DFT results

BaLa2W6Si6C3 in P4/mmm | r2SCAN meta-GGA | net magnetic moment μ: 0.00 μB per atom
Hf₂O₈VY in I222 | r2SCAN meta-GGA | net magnetic moment μ: 0.00 μB per atom
cubic diamond (C) | r2SCAN+rVV10 | net magnetic moment μ: 0.00 μB per atom
CoNi₃O₄ in Cmmm | r2SCAN+U | net magnetic moment μ: 0.12 μB per atom
Ag32SbO16N15S8 in P1 | r2SCAN meta-GGA | net magnetic moment μ: 0.00 μB per atom
SrCa(O2)2 in C2 | r2SCAN meta-GGA | net magnetic moment μ: 0.00 μB per atom
CaPbBi2Te5 in P3m1 | r2SCAN meta-GGA | net magnetic moment μ: 0.00 μB per atom
B₅CsF₂₀Mg₂ in P-1 | r2SCAN meta-GGA | net magnetic moment μ: 0.00 μB per atom